Calculated properties

compound; case; theory; remark; result
Si–O hydrolysis by H2O(l) in borosilicate glass modeled as the SiF3–OB(OH)2 cluster; in neat water with 3 additional explicit waters, associative route; ωB97M-V/SMD//B3LYP-D4; this method missed its lab check; "electronic energy of the third intermediate relative to the separated reactants (adduct) -35.8 kJ/mol; electronic energy of the fourth transition state relative to the separated reactants (Si-O breaks) -35.3 kJ/mol; electronic energy of the product complex relative to the separated reactants -59.3 kJ/mol"
hydrolysis of the Si-Si bond in Si(SiH3)2(OH)-SiH3 (a cluster model of silicon) in aqueous solution; in neat water with 4 additional explicit waters, associative route; ωB97M-V/SMD//B3LYP-D4; this method missed its lab check; "electronic energy of the third intermediate relative to the separated reactants (with the bond broken and a new group on the center) 33.7 kJ/mol; electronic energy of the fourth transition state relative to the separated reactants (2 H transfers) 40.7 kJ/mol; electronic energy of the product complex relative to the separated reactants -120.7 kJ/mol"